Compound  Case  Theory  Remark  Log10 of the lowest-barrier hop's rate per second (charge -2, the spare oxide ion moves on, at 100 °C)  Log10 of the lowest-barrier hop's rate per second (charge -2, the spare oxide ion moves on, at 250 °C)  Log10 of the lowest-barrier hop's rate per second (charge -2, the spare oxide ion moves on, at 400 °C)
interstitial O in amorphous In-Ga-Zn-O with an In:Ga:Zn atomic ratio of 5:1:3  mean over sites  HISS + transition-state theory with r²SCAN prefactors  a learned potential made the glass; not checked against measurements; it may sooner change its charge at most sites; a lower hop is often missed  -0.9  3.2  5.6